Computed values

With r2SCAN+rVV10, we obtain for Rh(111) with one in four surface atoms substituted by Cr (remark: the added element's arrangement is assumed) a workfunction of 5.03 eV.

With ωB97M-V//ωB97X-D3(BJ), we obtain for the gas-phase dissociation Ti(SiH3)Cl3⁺ (rearranged) → Ti(SiH3)Cl2⁺ (rearranged) + Cl (remark: not checked against measurements; unsure, as CCSD(T) disagrees) a ΔE<sub>diss</sub>(0 K) of 4.08 eV.

Calculations on the gas-phase reaction SnI4 + H2S → SnI3(SH) + HI with r2SCAN-D4//PBE0-D3(BJ) (remark: not checked against measurements) yield a reaction enthalpy change, ΔH<sub>rxn</sub> (298 K) of 44.9 kJ mol⁻¹.

Calculations on a Ga atom (bonded to 4 O; to 5 O without the defect; 2.11 Å from the defect) at an O vacancy (charge +2; the missing O was bonded to 4 Ga; nearest metals Ga at 2.1 Å, Ga at 2.1 Å, Ga at 2.1 Å, Ga at 2.2 Å and Ga at 3.3 Å) in a-In-Ga-O (cation ratio In:Ga = 1:2) with r²SCAN (remark: not checked against measurements; a learned potential made the glass; without the cell's charged background, about 0.2 eV higher per unit of positive charge; with the core hole its sign may differ) yield an initial-state Ga 1s core-level binding energy shift relative to the Ga average in the defect-free film of 0.02 eV and an initial-state chemical shift of the Ga 1s XPS binding energy from the same atom's defect-free value of 0.31 eV.

Calculations on Sn on Si's site next to interstitial H in alpha-quartz SiO2 [P3221] (charge 0, spin 1/2, about C1 symmetry, nucleus: O with 2 Si at 1.62 Å, 3.4 Å from the atom with the most spin) with r2SCAN on HSE06 geometries (remark: in a test radical the isotropic part was over 25% off the all-electron value) yield a ¹⁷O Fermi contact term of -8.69 MHz and a ¹⁷O anisotropic HFCC A<sub>aniso</sub> (A∥ = A<sub>iso</sub> + 2A_aniso) of -1.51 MHz.

With r2SCAN+rVV10, we obtain for a C atom (bonded to 3 H and Si; one of 6 alike) of intact adsorbed SiMe3(NHSiMe3) on Si(100)-p(2×2) (clean, buckled dimers) (surface concentration Γ = 0.85 nm⁻²) (remark: at best metastable, as a reacted form is lower) a d<sub>min</sub>(C–H) of 1.09 Å, a d<sub>max</sub>(C–H) of 1.10 Å, a C–Si bond length of 1.85 Å and a vertical distance above the highest heavy atom of the adsorbate-free surface of 1.0 Å.

With r2SCAN on r2SCAN+rVV10 geometries, we obtain for a C atom (bonded to H, O and C, and to Co of the surface) of intact adsorbed MeCHO on bare Co(0001) (coverage 1.19 per nm²) a C Bader charge (ground state) of 0.42 e, a Bader charge of C with the core hole (hole charge included) of -0.55 e and a gain in QTAIM electron population of the adsorbate due to the core hole (exaggerates the charge transfer) of 0.93.

With LAK on r2SCAN geometries, we obtain for an O atom (bonded to 1 Ga and 3 Zn; 3.30 Å from the defect) at interstitial H (charge -1; as a hydroxyl; nearest metals Zn at 2.5 Å, Ga at 2.6 Å, Zn at 2.6 Å, Zn at 2.6 Å and Zn at 2.6 Å) in a-Ga-Zn-O (cation ratio Ga:Zn = 1:1) (remark: such values missed their lab check; a learned potential made the glass; it may ionize in a larger cell; metals trap two of the electrons, and in HSE06 such forms are almost never as stable as charge +1; includes a lasting rearrangement of the glass) a ¹⁷O quadrupole coupling C_Q (eQV_zz/h) of 2.91 MHz.

With r2SCAN on HSE06 geometries, we obtain for the Fe interstitial (Fe<sub>i</sub>) in alpha-aluminium oxide (charge 0, spin 1, about S6 symmetry, nucleus: O with 4 Al at 1.85 to 2.05 Å and 1 Fe at 2.13 Å, 2.13 Å from the atom with the most spin, mean of 6 alike) (remark: the sign means little, as η is near 1) a ¹⁷O quadrupolar coupling constant C<sub>Q</sub> of 1.34 MHz.

With HSE06 on r2SCAN+rVV10 geometries, we obtain for polar orthorhombic (Pca21) Hf0.5Zr0.5O2 with Ti on 18.8% of the cation sites (stress-free, one quasi-random Hf13Zr13Ti6O64 cell, uniform polarization reversal through the tetragonal structure) (remark: the tetragonal structure is distorted) a theoretical band gap (at the transition state) of 4.52 eV.

Calculations on (benzene)(1,3-cyclohexadiene)ruthenium adsorbed on 4H-SiC(0001), with one OH on each top Si atom (undissociated, 1.02 molecules/nm²) with r2SCAN+rVV10 (remark: an idealized termination) yield a Bader charge on the adsorbate (net, positive for electron loss) of 0.01 e and an adsorption-induced vacuum level shift of -0.03 eV.

Calculations on an O atom (bonded to 1 Ga and 3 Zn at 1.84 to 2.12 Å) in amorphous In-Ga-Zn oxide (In:Ga:Zn = 2:1:2) (defect-free, quenched sample 3) with LAK on r2SCAN geometries (remark: such values missed their lab check; a learned potential made the glass) yield a ¹⁷O quadrupole coupling C_Q (eQV_zz/h) of -2.63 MHz.

With r2SCAN-D4//ωB97X-D3(BJ), we obtain for the reaction IrF<sub>2</sub>(NH<sub>2</sub>)(g) → IrF<sub>2</sub>(g) + NH<sub>2</sub>(g) (remark: not checked against measurements) a bond cleavage energy at 0 K of 2.94 eV.

Calculations on the gas-phase reaction Al(hfac)I2 → Al(hfac)I + I (hfac: hexafluoroacetylacetonate) with a collision-limit estimate on ωB97M(2)//PBE0-D3(BJ) with Lindemann falloff (remark: not checked against measurements) yield a log k upper limit (base 10, k in s⁻¹) at 300 °C and 100 Pa N<sub>2</sub> of -9.3.

Calculations on SiH2(NEt2)2 adsorbed on bare CoSi2(111), ending in a Si-Co-Si trilayer (coverage 0.91 per nm², reacted: split into SiC8H21N2 (on Co and Si) and H (on Co), 1 Si-H bond opened) with vdW-DF2 (remark: not checked against measurements; other products may be lower) yield a ΔE<sub>ads</sub>, reactive, from the gas phase (exothermic < 0) of -0.79 eV.

Calculations on polar Pca2₁ orthorhombic ZrO<sub>2</sub> (coherent (nucleation-free) switching through Pbcm, oxygen shifting across the cation planes, (001) film, -2% biaxial strain) with RPA@r2SCAN on r2SCAN+rVV10 geometries (remark: not checked against measurements) yield an energy barrier for polarization reversal of 143.8 meV per formula unit.